First-principles data

| crystal | symmetry | method | result |
|---|---|---|---|
| C15H13MnN2O4 | P-1 | r²SCAN+rVV10 shifted to the HSE06 gap | direct absorption onset at α = 1 μm⁻¹ 3.15 eV; computed E_onset − Eg 0.03 eV; direct absorption onset at α = 10 μm⁻¹ 3.17 eV; α at 589 nm (direct transitions only) 0.00 per μm; maximum theoretical PV efficiency for a 0.5-micrometer-thick absorber (direct absorption only) 2.3 % |
| InCrO4 | Cmcm | r²SCAN+U | number of electrons in occupied 2p states per O atom 4.8; DOS-weighted average of E − E_VBM over occupied O 2p states -3.98 eV |